First-principles data

According to DFT-HSE06, monoclinic As2 La6 P1 Sb3 [C2/m, No. 12] has a calculated E_g^SOC of 0.00 eV.

According to DFT-r2SCAN, monoclinic Au1 Cu1 [C2/m, No. 12] has a calculated E_g^SOC of 0.00 eV.

At the DFT-r2SCAN level, tetragonal Hf1 Nb1 Pd1 Ti1 [P4mm, No. 99] shows a calculated E_g^SOC of 0.00 eV.

At the DFT-r2SCAN level, Au4Zn5Al [C2/m] shows a calculated E_g^SOC of 0.00 eV.

At the DFT-r2SCAN level, trigonal Ba6 Rh2 Te1 [P-31m, No. 162] shows a calculated E_g^SOC of 0.00 eV.

According to DFT-HSE06, orthorhombic Ba3 Ca1 Sn3 [Cmcm, No. 63] has a calculated E_g^SOC of 0.00 eV.

At the DFT-HSE06 level, monoclinic Ge1 S1 Te2 Y4 [P2/m, No. 10] shows a calculated E_g^SOC of 0.00 eV.

According to DFT-r2SCAN, LaAuGa2Al4 [P4/mmm] has a calculated E_g^SOC of 0.00 eV.

At the DFT-r2SCAN level, Sc3Hf2Sb3 [P63/mcm] shows a calculated E_g^SOC of 0.00 eV.

At the DFT-r2SCAN level, orthorhombic Al1 Am3 S6 [Cmc21, No. 36] shows a calculated E_g^SOC of 0.00 eV.

At the DFT-r2SCAN level, BaCuPuO5 [C2/c] shows a calculated E_g^SOC of 0.00 eV.

At the DFT-r2SCAN level, tetragonal Al1 Au1 Cu2 S4 [I-42m, No. 121] shows a calculated E_g^SOC of 0.00 eV.

According to DFT-r2SCAN, cubic Ga16 Hf6 Ni7 [Fm-3m, No. 225] has a calculated E_g^SOC of 0.00 eV.

According to DFT-r2SCAN, tetragonal Ni1 Ru1 W2 [P4/mmm, No. 123] has a calculated E_g^SOC of 0.00 eV.

At the DFT-r2SCAN level, monoclinic Al3 Pt2 Y2 [C2/m, No. 12] shows a calculated E_g^SOC of 0.00 eV.

At the DFT-r2SCAN level, tetragonal Au1 Ca4 Zn1 [P4/mmm, No. 123] shows a calculated E_g^SOC of 0.00 eV.

At the DFT-r2SCAN level, orthorhombic C7 Re2 Sc5 [Cmmm, No. 65] shows a calculated E_g^SOC of 0.00 eV.

According to DFT-HSE06, tetragonal Os2 P2 Sr1 [I4/mmm, No. 139] has a calculated E_g^SOC of 0.00 eV.

According to DFT-r2SCAN, LaPt5Si3 [Cmcm] has a calculated E_g^SOC of 0.00 eV.

According to DFT-r2SCAN, orthorhombic B3 Fe1 W3 [Cmcm, No. 63] has a calculated E_g^SOC of 0.00 eV.

According to DFT-HSE06, orthorhombic Pt1 Te5 [Cmmm, No. 65] has a calculated E_g^SOC of 0.00 eV.

According to DFT-r2SCAN, orthorhombic Ga1 Ge2 Ir1 [Cmcm, No. 63] has a calculated E_g^SOC of 0.00 eV.

At the DFT-r2SCAN level, tetragonal Al1 Ta1 Zr2 [P4/mmm, No. 123] shows a calculated E_g^SOC of 0.00 eV.

At the DFT-r2SCAN level, tetragonal Fe2 Sc1 Ta1 [P4/mmm, No. 123] shows a calculated E_g^SOC of 0.00 eV.

According to DFT-r2SCAN, rhombohedral ordered Mg0.5Zn0.5TiPt2 [R-3m, No. 166] has a calculated E_g^SOC of 0.00 eV.

At the DFT-r2SCAN level, orthorhombic B4 Pu1 W1 [Pbam, No. 55] shows a calculated E_g^SOC of 0.00 eV.

At the r2SCAN+rVV10 level, Pd3PtIn2Te6 [P-3m1] shows a calculated E_g^SOC of 0.00 eV.

At the DFT-r2SCAN level, monoclinic Ag4 Au3 Ga2 [C2/m, No. 12] shows a calculated E_g^SOC of 0.00 eV.

At the DFT-r2SCAN level, tetragonal Pd5 Sb1 Se1 [P4/mmm, No. 123] shows a calculated E_g^SOC of 0.00 eV.

At the DFT-r2SCAN level, tetragonal Fe1 Hf1 Rh1 Sc1 [P4mm, No. 99] shows a calculated E_g^SOC of 0.00 eV.

At the DFT-r2SCAN level, tetragonal Ag6 Ra1 Se4 [I4/mmm, No. 139] shows a calculated E_g^SOC of 0.00 eV.

According to DFT-r2SCAN, hexagonal ordered Hf0.5Zr0.5P [P-6m2, No. 187] has a calculated E_g^SOC of 0.00 eV.